Calculated properties

HSE06 on r²SCAN geometries run on amorphous indium gallium zinc oxide with an atomic ratio of In:Ga:Zn = 1:4:1, Ga atom (bonded to 4 O; 3.57 Å from the defect) at interstitial H (charge +1; as a hydroxyl; nearest metals Ga at 2.3 Å, In at 2.8 Å, Ga at 3.0 Å, Zn at 3.1 Å and Ga at 3.2 Å) (remark: such values missed their lab check; a learned potential made the glass; includes a lasting rearrangement of the glass) finished: C_Q(⁷¹Ga) = 17.3 MHz
LAK on r²SCAN geometries run on amorphous In-Ga oxide (In:Ga = 1:2), Ga atom (bonded to 5 O; 3.34 Å from the defect) at an O vacancy holding one H (charge -1; as H on metal; the missing O was bonded to 2 In and 1 Ga; nearest metals Ga at 1.6 Å, In at 2.4 Å, In at 2.5 Å, Ga at 3.2 Å and Ga at 3.4 Å) (remark: such values missed their lab check; a learned potential made the glass; metals trap two of the electrons, and in HSE06 such forms are almost never as stable as charge +1; includes a lasting rearrangement of the glass) finished: C_Q(⁷¹Ga) = 20.2 MHz
LAK on r²SCAN geometries run on amorphous In-Ga-Zn oxide (In:Ga:Zn = 3:2:1), Ga atom (bonded to 4 O; 3.10 Å from the defect) at an O vacancy (charge +2; the missing O was bonded to 2 In, 1 Ga and 1 Zn; nearest metals In at 2.5 Å, Zn at 2.5 Å, In at 2.6 Å, Ga at 3.1 Å and Ga at 3.1 Å) (remark: such values missed their lab check; a learned potential made the glass) finished: C_Q(⁷¹Ga) = 14.1 MHz
r2SCAN run on amorphous indium gallium zinc oxide with an atomic ratio of In:Ga:Zn = 1:2:1, Ga atom (bonded to 4 O; 3.17 Å from the defect) at an O vacancy holding one H (charge -1; as H on metal; the missing O was bonded to 1 In, 1 Ga and 1 Zn; nearest metals Ga at 1.8 Å, Zn at 2.1 Å, In at 2.6 Å, Zn at 3.0 Å and Ga at 3.2 Å) (remark: such values missed their lab check; a learned potential made the glass; it may ionize in a larger cell; metals trap two of the electrons, and in HSE06 such forms are almost never as stable as charge +1) finished: C_Q(⁷¹Ga) = -12.6 MHz, asymmetry η_Q of the quadrupole coupling tensor = 0.40
HSE06 on r²SCAN geometries run on Ga₂O₃ in the amorphous state, Ga atom (bonded to 4 O; 3.36 Å from the defect) at interstitial H (charge -1; as a hydroxyl; nearest metals Ga at 2.5 Å, Ga at 2.5 Å, Ga at 2.7 Å, Ga at 2.9 Å and Ga at 3.1 Å) (remark: such values missed their lab check; a learned potential made the glass; metals trap two of the electrons) finished: C_Q(⁷¹Ga) = 19.2 MHz
r2SCAN run on amorphous In-Ga-O with In:Ga = 2:1, Ga atom (bonded to 4 O; 3.38 Å from the defect) at interstitial H (charge +1; as a hydroxyl; nearest metals In at 2.4 Å, In at 2.4 Å, In at 3.0 Å, Ga at 3.1 Å and Ga at 3.1 Å) (remark: such values missed their lab check; a learned potential made the glass) finished: C_Q(⁷¹Ga) = 15.4 MHz, asymmetry η_Q of the quadrupole coupling tensor = 0.54
r2SCAN run on amorphous Ga-Zn-O with Ga:Zn = 2:1, Ga atom (with a share of the trapped electrons; neighbours O at 1.88, 1.89 and 1.93 Å; nearest metal Ga at 2.56 Å; 1.65 Å from the defect) at an O vacancy (charge 0; the missing O was bonded to 2 Ga and 1 Zn; nearest metals Ga at 1.4 Å, Ga at 1.6 Å, Zn at 2.4 Å, Ga at 3.1 Å and Ga at 3.3 Å) (remark: such values missed their lab check; a learned potential made the glass) finished: C_Q(⁷¹Ga) = 13.2 MHz, asymmetry η_Q of the quadrupole coupling tensor = 0.53
HSE06 on r²SCAN geometries run on amorphous Ga-Zn oxide (Ga:Zn = 5:1), Ga atom (bonded to 4 O; to 5 O without the defect; 3.90 Å from the defect) at interstitial H (charge -1; as a hydroxyl; nearest metals Zn at 2.2 Å, Ga at 2.6 Å, Ga at 2.7 Å, Ga at 2.8 Å and Ga at 2.9 Å) (remark: such values missed their lab check; a learned potential made the glass; metals trap two of the electrons; includes a lasting rearrangement of the glass) finished: C_Q(⁷¹Ga) = 14.9 MHz
HSE06 on r²SCAN geometries run on amorphous In-Ga oxide (In:Ga = 1:5), Ga atom (bonded to 4 O; 3.39 Å from the defect) at an O vacancy (charge 0; the missing O was bonded to 2 In and 2 Ga; nearest metals Ga at 1.0 Å, Ga at 2.2 Å, In at 2.2 Å, In at 2.8 Å and Ga at 3.2 Å) (remark: such values missed their lab check; a learned potential made the glass) finished: C_Q(⁷¹Ga) = -8.8 MHz
HSE06 on r²SCAN geometries run on amorphous Ga-Zn-O with Ga:Zn = 1:1, Ga atom (with a share of the trapped electrons; neighbours O at 1.87, 1.93 and 1.97 Å; nearest metal Ga at 2.58 Å; 2.96 Å from the defect) at interstitial H (charge -1; as a hydroxyl; nearest metals Zn at 2.6 Å, Ga at 2.6 Å, Zn at 2.7 Å, Zn at 2.8 Å and Ga at 2.9 Å) (remark: such values missed their lab check; a learned potential made the glass; metals trap two of the electrons) finished: C_Q(⁷¹Ga) = 33.4 MHz, asymmetry η_Q of the quadrupole coupling tensor = 0.46
HSE06 on r²SCAN geometries run on amorphous In-Ga-Zn oxide (In:Ga:Zn = 2:3:1), Ga atom (bonded to 4 O; 3.68 Å from the defect) at an O vacancy holding one H (charge -1; as H on metal; the missing O was bonded to 3 In; nearest metals In at 1.8 Å, In at 2.3 Å, In at 2.5 Å, Zn at 2.9 Å and Ga at 3.0 Å) (remark: such values missed their lab check; a learned potential made the glass; metals trap two of the electrons, and in HSE06 such forms are almost never as stable as charge +1) finished: C_Q(⁷¹Ga) = -10.2 MHz
LAK on r²SCAN geometries run on amorphous In-Ga-O with In:Ga = 1:1, Ga atom (bonded to 5 O; 3.65 Å from the defect) at interstitial H (charge -1; as H on metal; nearest metals In at 1.8 Å, In at 2.1 Å, Ga at 2.7 Å, In at 3.2 Å and Ga at 3.4 Å) (remark: such values missed their lab check; a learned potential made the glass; usually not the lowest form at this charge; includes a lasting rearrangement of the glass) finished: C_Q(⁷¹Ga) = -11.1 MHz
r2SCAN run on amorphous In-Ga-Zn oxide (In:Ga:Zn = 4:1:1), Ga atom (bonded to 5 O; 3.85 Å from the defect) at interstitial H (charge +1; as a hydroxyl; nearest metals In at 2.5 Å, In at 2.6 Å, In at 2.6 Å, In at 2.7 Å and Ga at 2.8 Å) (remark: such values missed their lab check; a learned potential made the glass; the sign means little, as η is near 1) finished: C_Q(⁷¹Ga) = -11.7 MHz, asymmetry η_Q of the quadrupole coupling tensor = 0.92
r2SCAN run on amorphous In-Ga-O with In:Ga = 3:1, Ga atom (bonded to 4 O; 3.64 Å from the defect) at an O vacancy (charge +2; the missing O was bonded to 3 In and 1 Ga; nearest metals In at 1.9 Å, In at 2.2 Å, Ga at 2.4 Å, In at 2.6 Å and In at 3.3 Å) (remark: such values missed their lab check; a learned potential made the glass) finished: C_Q(⁷¹Ga) = 26.2 MHz, asymmetry η_Q of the quadrupole coupling tensor = 0.59
LAK on r²SCAN geometries run on amorphous indium gallium zinc oxide with an atomic ratio of In:Ga:Zn = 2:1:2, Ga atom (bonded to 4 O; 3.55 Å from the defect) (the higher in coupling of 2 such) at an O vacancy with one H 2.2 Å away (charge -1; as H on metal; the missing O was bonded to 2 In and 1 Zn; the metals nearest to the vacant site are Zn at 1.7 Å, In at 2.0 Å, In at 2.4 Å, Zn at 2.9 Å and Ga at 3.5 Å) (remark: such values missed their lab check; a learned potential made the glass; metals trap two of the electrons, and in HSE06 such forms are almost never as stable as charge +1) finished: C_Q(⁷¹Ga) = 21.7 MHz
LAK on r²SCAN geometries run on amorphous indium gallium zinc oxide with an atomic ratio of In:Ga:Zn = 1:1:2, Ga atom (bonded to 4 O; 2.80 Å from the defect) at interstitial H (charge -1; as a hydroxyl; nearest metals Ga at 2.3 Å, Zn at 2.5 Å, Ga at 2.5 Å, Ga at 2.8 Å and Zn at 3.0 Å) (remark: such values missed their lab check; a learned potential made the glass; metals trap two of the electrons, and in HSE06 such forms are almost never as stable as charge +1; includes a lasting rearrangement of the glass) finished: C_Q(⁷¹Ga) = -13.0 MHz
r²SCAN with semicore states run on amorphous Ga-Zn-O with Ga:Zn = 1:2, Ga atom (bonded to 4 O at 1.82 to 1.94 Å), non-defective cell, melt-quench realization 4 (remark: such values missed their lab check; a learned potential made the glass) finished: C_Q(⁷¹Ga) = 26.7 MHz
r²SCAN with semicore states run on amorphous In-Ga-Zn oxide (In:Ga:Zn = 1:3:6), Ga atom (bonded to 4 O at 1.83 to 1.87 Å) (the higher in coupling of 2 such), defect-free, quenched sample 7 (remark: such values missed their lab check; a learned potential made the glass) finished: C_Q(⁷¹Ga) = 11.7 MHz